Simulation summary

## SrMg4Ag2 in #136, (001) facet, film thickness 4.6 Å
HSE12s results
calculated energy band gap: 0.00 eV

## HgGa4As4S in #160
hybrid DFT (HSE06) results
calculated energy band gap: 1.15 eV

## Ag2TeI6 in #148
DSH results
calculated energy band gap: 2.75 eV

## Ca2MgRh3 in #194, (10-10) facet, film thickness 9.5 Å
r2SCAN+rVV10 results
calculated energy band gap: 0.00 eV

## CsRb3Au4O4 in #44
hybrid DFT (HSE06) results
calculated energy band gap: 2.65 eV

## InSbTe2S in #8
M05-2X results
calculated energy band gap: 2.27 eV

## La4AgIn in #123, (110) facet, film thickness 8.3 Å
hybrid DFT (HSE06) results
calculated energy band gap: 0.00 eV

## RbNaTlBi in R3m, (11-20) surface, 5.3 Å film
hybrid DFT (HSE06) results
calculated energy band gap: 0.96 eV